DFT results

DFT-r2SCAN predicts that Zn3InAlO6 (space group R3m) has an average volume of zinc atoms by Bader partitioning of 10.3 Å^3, an average volume of indium atoms by Bader partitioning of 11.5 Å^3, an average volume of aluminum atoms by Bader partitioning of 3.5 Å^3 and an average volume of oxygen atoms by Bader partitioning of 13.3 Å^3. DFT-r2SCAN predicts that rhombohedral Zn2Zr3La2 (space group R3m) has an average volume of lanthanum atoms by Bader partitioning of 25.1 Å^3, an average volume of zirconium atoms by Bader partitioning of 24.6 Å^3 and an average volume of zinc atoms by Bader partitioning of 24.6 Å^3. r²SCAN+rVV10 predicts that C10H4I2O3 (space group P-1) has an average volume of carbon atoms by Bader partitioning of 8.9 Å^3, an average volume of hydrogen atoms by Bader partitioning of 6.1 Å^3, an average volume of oxygen atoms by Bader partitioning of 16.6 Å^3 and an average volume of iodine atoms by Bader partitioning of 43.2 Å^3. r²SCAN+rVV10 predicts that monoclinic C5H8NO4Tl (space group P21) has an average volume of thallium atoms by Bader partitioning of 30.6 Å^3, an average volume of carbon atoms by Bader partitioning of 6.6 Å^3, an average volume of oxygen atoms by Bader partitioning of 16.3 Å^3, an average volume of nitrogen atoms by Bader partitioning of 12.6 Å^3 and an average volume of hydrogen atoms by Bader partitioning of 4.9 Å^3. r²SCAN+U gives tetragonal MoFr3F8 (space group I-42m) an average volume of francium atoms by Bader partitioning of 39.9 Å^3, an average volume of molybdenum atoms by Bader partitioning of 8.5 Å^3 and an average volume of fluorine atoms by Bader partitioning of 14.3 Å^3. r²SCAN+U+rVV10 gives CuMnCl5 (space group C2/c) an average volume of copper atoms by Bader partitioning of 11.9 Å^3, an average volume of manganese atoms by Bader partitioning of 9.4 Å^3 and an average volume of chlorine atoms by Bader partitioning of 27.4 Å^3. r²SCAN+rVV10 predicts that Ga2AlTe3 (space group C2/m) has an average volume of gallium atoms by Bader partitioning of 18.9 Å^3, an average volume of aluminum atoms by Bader partitioning of 11.5 Å^3 and an average volume of tellurium atoms by Bader partitioning of 44.0 Å^3. DFT-r2SCAN gives cryolite-type Na3CuF6 (space group P21/c) an average volume of sodium atoms by Bader partitioning of 8.1 Å^3, an average volume of copper atoms by Bader partitioning of 7.0 Å^3 and an average volume of fluorine atoms by Bader partitioning of 14.7 Å^3. r²SCAN+rVV10 predicts that K2CdSb2 (space group C2/m) has an average volume of potassium atoms by Bader partitioning of 22.6 Å^3, an average volume of cadmium atoms by Bader partitioning of 27.8 Å^3 and an average volume of antimony atoms by Bader partitioning of 45.7 Å^3. r²SCAN+rVV10 gives monoclinic PuY2K3S6 (space group C2/m) an average volume of potassium atoms by Bader partitioning of 20.7 Å^3, an average volume of yttrium atoms by Bader partitioning of 14.6 Å^3, an average volume of plutonium atoms by Bader partitioning of 20.6 Å^3 and an average volume of sulfur atoms by Bader partitioning of 33.2 Å^3. DFT-r2SCAN predicts that SrIn2S4 (space group Cmcm) has an average volume of strontium atoms by Bader partitioning of 18.1 Å^3, an average volume of indium atoms by Bader partitioning of 15.6 Å^3 and an average volume of sulfur atoms by Bader partitioning of 27.6 Å^3. r²SCAN+U gives monoclinic HgMnSe2O8 (space group C2/m) an average volume of mercury atoms by Bader partitioning of 19.2 Å^3, an average volume of manganese atoms by Bader partitioning of 9.9 Å^3, an average volume of selenium atoms by Bader partitioning of 8.6 Å^3 and an average volume of oxygen atoms by Bader partitioning of 15.7 Å^3. DFT-r2SCAN predicts that trigonal Al2Ti6N (space group P-3m1) has an average volume of titanium atoms by Bader partitioning of 13.2 Å^3, an average volume of aluminum atoms by Bader partitioning of 22.8 Å^3 and an average volume of nitrogen atoms by Bader partitioning of 11.2 Å^3. r²SCAN+rVV10 predicts that monoclinic MgSc5Sb6 (space group C2/m) has an average volume of scandium atoms by Bader partitioning of 12.2 Å^3, an average volume of magnesium atoms by Bader partitioning of 6.8 Å^3 and an average volume of antimony atoms by Bader partitioning of 39.4 Å^3. DFT-r2SCAN gives tetragonal V2AmGdO8 (space group I-4m2) an average volume of gadolinium atoms by Bader partitioning of 14.0 Å^3, an average volume of americium atoms by Bader partitioning of 16.6 Å^3, an average volume of vanadium atoms by Bader partitioning of 7.5 Å^3 and an average volume of oxygen atoms by Bader partitioning of 15.3 Å^3. r²SCAN+rVV10 predicts that monoclinic Ag3Rb2Cl5 (space group C2/m) has an average volume of rubidium atoms by Bader partitioning of 26.5 Å^3, an average volume of silver atoms by Bader partitioning of 19.5 Å^3 and an average volume of chlorine atoms by Bader partitioning of 29.2 Å^3. DFT-r2SCAN gives monoclinic Sn3Mo2Sc4C3 (space group C2/c) an average volume of scandium atoms by Bader partitioning of 10.4 Å^3, an average volume of molybdenum atoms by Bader partitioning of 15.8 Å^3, an average volume of tin atoms by Bader partitioning of 27.5 Å^3 and an average volume of carbon atoms by Bader partitioning of 13.9 Å^3. DFT-r2SCAN predicts that Na2In2S3 (space group C2/m) has an average volume of sodium atoms by Bader partitioning of 10.2 Å^3, an average volume of indium atoms by Bader partitioning of 23.5 Å^3 and an average volume of sulfur atoms by Bader partitioning of 35.2 Å^3. DFT-r2SCAN gives orthorhombic Fe2Sc6Si (space group Immm) an average volume of scandium atoms by Bader partitioning of 14.8 Å^3, an average volume of iron atoms by Bader partitioning of 26.5 Å^3 and an average volume of silicon atoms by Bader partitioning of 35.8 Å^3. DFT-r2SCAN predicts that orthorhombic ScCdCsF6 (space group Imma) has an average volume of cesium atoms by Bader partitioning of 41.9 Å^3, an average volume of cadmium atoms by Bader partitioning of 14.5 Å^3, an average volume of scandium atoms by Bader partitioning of 8.0 Å^3 and an average volume of fluorine atoms by Bader partitioning of 16.9 Å^3. DFT-r2SCAN predicts that orthorhombic Al2NiY3 (space group Pnma) has an average volume of yttrium atoms by Bader partitioning of 18.7 Å^3, an average volume of nickel atoms by Bader partitioning of 25.8 Å^3 and an average volume of aluminum atoms by Bader partitioning of 30.3 Å^3. DFT-r2SCAN gives Nb2CrFe (space group Fm-3m) an average volume of niobium atoms by Bader partitioning of 14.9 Å^3, an average volume of chromium atoms by Bader partitioning of 13.6 Å^3 and an average volume of iron atoms by Bader partitioning of 14.6 Å^3. DFT-r2SCAN predicts that Sc3RuZn8 (space group P3m1) has an average volume of scandium atoms by Bader partitioning of 11.7 Å^3, an average volume of ruthenium atoms by Bader partitioning of 21.4 Å^3 and an average volume of zinc atoms by Bader partitioning of 16.2 Å^3. DFT-r2SCAN gives orthorhombic Al5Co6Cr (space group Cmmm) an average volume of chromium atoms by Bader partitioning of 10.1 Å^3, an average volume of cobalt atoms by Bader partitioning of 16.9 Å^3 and an average volume of aluminum atoms by Bader partitioning of 5.1 Å^3.